HSE06 hybrid DFT run on double perovskite NaLa2RuO6, rhenium substitutional on ruthenium (Re_Ru), 1 of 4 replaced (remark: not the ground state) finished: computed energy gap between occupied and unoccupied states = 1.225 eV, net spin magnetisation per cell = 7 Bohr magnetons, highest spin magnetic moment among all atomic sites = 1.842 Bohr magnetons
r2SCAN+D3(BJ) run on GeS2 in P42/nmc, Rh substituting for Ge, 1 in 8 finished: computed energy gap between occupied and unoccupied states = 0.000 eV
B3PW91 run on c-Zr3N4, cobalt substitutional on zirconium (Co_Zr), 1 of 12 replaced finished: computed energy gap between occupied and unoccupied states = 0.000 eV
BEEF-vdW run on Ge4Sb4S5Te5 in Cm, no. 8, arsenic substitutional on sulfur (As_S) (site 3 of 5), 10% As-doped finished: computed energy gap between occupied and unoccupied states = 0.000 eV
TM run on CrRuFeGe in R3m, neutral Cr vacancy, 32-atom cell (remark: doubtful) finished: computed energy gap between occupied and unoccupied states = 0.000 eV
RS-DDH run on 2H-CuAlO2, palladium substitutional on copper (Pd_Cu), 1 of 8 replaced finished: computed energy gap between occupied and unoccupied states = 1.156 eV, net spin magnetisation per cell = 1 Bohr magnetons, highest spin magnetic moment among all atomic sites = 0.434 Bohr magnetons
vdW-DF3-opt2 run on Y3Sc4N7 in I4mm, no. 107 finished: computed energy gap between occupied and unoccupied states = 0.000 eV
DFT-LDA run on Ga4N3P in Pm finished: computed energy gap between occupied and unoccupied states = 0.000 eV
DFT-LDA run on BiAt in C2/m, no. 12, lead substitutional on bismuth (Pb_Bi) (5-fold site), 1 of 12 replaced finished: computed energy gap between occupied and unoccupied states = 0.000 eV
HSE06 hybrid DFT run on AgAlO2 in P6_3/mmc, no. 194, vanadium substitutional on aluminum, 1 of 8 replaced finished: computed energy gap between occupied and unoccupied states = 2.200 eV, net spin magnetisation per cell = 2 Bohr magnetons, highest spin magnetic moment among all atomic sites = 1.855 Bohr magnetons
HSE06 hybrid DFT run on Sr3Lu4O9 in R3, Er substituting for Lu (site 1 of 4), 1 in 8 finished: computed energy gap between occupied and unoccupied states = 5.058 eV, net spin magnetisation per cell = 3 Bohr magnetons, highest spin magnetic moment among all atomic sites = 2.958 Bohr magnetons
GAM run on ScInGa2O6 in Cm, no. 8, neutral gallium-site vacancy (V_Ga) (4-fold site), 30-site supercell finished: computed energy gap between occupied and unoccupied states = 0.519 eV
AM05 run on FeSi-type RuSi, tellurium substitutional on ruthenium (Te_Ru), 1 of 16 replaced finished: computed energy gap between occupied and unoccupied states = 0.000 eV
HSE06 hybrid DFT run on NiTa2O6 in P42/mnm, Fe substituting for Ni, 1 in 4 finished: computed energy gap between occupied and unoccupied states = 1.892 eV, net spin magnetisation per cell = 10 Bohr magnetons, highest spin magnetic moment among all atomic sites = 3.676 Bohr magnetons
DFT-LDA run on ordered HgSe0.125Te0.875 in Pmm2, no. 25, aluminum substitutional on mercury (Al_Hg) (site 1 of 6), 6.25% Al-doped finished: computed energy gap between occupied and unoccupied states = 0.000 eV
DFT (PBEsol) run on TaMoReSe6, bromine substitutional on selenium (Br_Se) (next to 1 Mo and 2 Re) in a sheet, 1 of 18 replaced finished: computed energy gap between occupied and unoccupied states = 0.191 eV
HSE06 hybrid DFT run on B1 PbSe, platinum substitutional on lead (Pt_Pb), 6.25% Pt-doped (remark: doubtful: the moment doesn't fit the electron count, so bands are partly filled on this k-mesh) finished: computed energy gap between occupied and unoccupied states = 0.000 eV, net spin magnetisation per cell = 1 Bohr magnetons, highest spin magnetic moment among all atomic sites = 0.350 Bohr magnetons
r2SCAN+rVV10 run on AgPd2AuO4 in P2/m, no. 10, neutral palladium-site vacancy (V_Pd) (4-fold site), 24-site supercell finished: computed energy gap between occupied and unoccupied states = 0.000 eV
DD-RSH-CAM run on SrBi2O4 in C2/m, no. 12, cadmium substitutional on bismuth (Cd_Bi) (site 1 of 2), 1 of 8 replaced finished: computed energy gap between occupied and unoccupied states = 3.180 eV, net spin magnetisation per cell = 1 Bohr magnetons, highest spin magnetic moment among all atomic sites = 0.795 Bohr magnetons
WC run on CdHg5Te6 in Pm, no. 6 finished: computed energy gap between occupied and unoccupied states = 0.000 eV
rev-vdW-DF2 run on 1T-PtS2, rhenium substitutional on platinum (Re_Pt), 1 of 9 replaced finished: computed energy gap between occupied and unoccupied states = 0.000 eV
DFT (PBEsol) run on Tl2PtCl5Br in I4mm, no. 107, neutral hydrogen in an interstitial position (H_i), 36-site supercell finished: computed energy gap between occupied and unoccupied states = 0.000 eV
HSE06 hybrid DFT run on InGa2Al3P6 in P3m1, neutral Ga-on-P antisite (next to 4 Ga), 48-atom cell finished: computed energy gap between occupied and unoccupied states = 0.000 eV
HSE06 hybrid DFT run on In2GaAsSb2 in P-4m2 finished: computed energy gap between occupied and unoccupied states = 0.190 eV
DD-PBE0 run on Bi3InO6 in R-3, no. 148, arsenic substitutional on oxygen (As_O) (4-fold site), 1 of 24 replaced finished: computed energy gap between occupied and unoccupied states = 1.441 eV, net spin magnetisation per cell = 1 Bohr magnetons, highest spin magnetic moment among all atomic sites = 0.378 Bohr magnetons
HSE06 hybrid DFT run on In5Ga2AsSb6 in P1, no. 1, neutral antimony-site vacancy (V_Sb) (site 1 of 6), 28-site supercell finished: computed energy gap between occupied and unoccupied states = 0.000 eV
HSE06 hybrid DFT run on Mg2Hf2Pt3 in R3m, no. 160, neutral antisite hafnium on the magnesium sublattice (Hf_Mg) (13-fold site), 28-site supercell finished: computed energy gap between occupied and unoccupied states = 0.000 eV
DSH run on ordered In0.75Al0.25N in Pm, no. 6, mercury substitutional on aluminum (Hg_Al) (site 1 of 2), 1 of 4 replaced (remark: doubtful: the k-mesh, or the interpolation on it, may be too coarse) finished: computed energy gap between occupied and unoccupied states = 0.000 eV
HSE06 hybrid DFT run on Cu2HgGeSSe3 in Cm, no. 8, platinum substitutional on copper (Pt_Cu), 1 of 8 replaced finished: computed energy gap between occupied and unoccupied states = 0.000 eV
DFT-LDA run on cubic GaAs, molybdenum substitutional on gallium (Mo_Ga), 1 of 16 replaced finished: computed energy gap between occupied and unoccupied states = 0.000 eV
HSE06 hybrid DFT run on ordered InP0.5As0.5 in Cc, no. 9, neutral phosphorus-site vacancy (V_P) (site 2 of 2), 32-site supercell finished: computed energy gap between occupied and unoccupied states = 0.000 eV
TM run on GaBP2 in P3m1, no. 156, neutral antisite phosphorus on the gallium sublattice (P_Ga) (site 1 of 2), 32-site supercell finished: computed energy gap between occupied and unoccupied states = 0.000 eV